First-principles data

Q: What does r2SCAN+rVV10 give for SnFe2Nb2Te (P-4m2)?
A: The density is 8.74 g cm⁻³, the energy above the lowest-energy combination of other phases is 85 meV/atom and the E_coh per atom is 5.06 eV per atom.

Task: estimate the HSE06, on the structure from r2SCAN, of the electrons alone, at long wavelengths result for Mo2CuO7 (C2).
Answer: n 2.190 and linear birefringence 0.252

Task: estimate the r²SCAN result for the (10-11) face of Sc3As2Te (P63/mmc).
Answer: surface energy 1.0 J/m^2

Task: estimate the r²SCAN result for VCs4Se4 (P42/nmc).
Answer: V/N 41 A^3/atom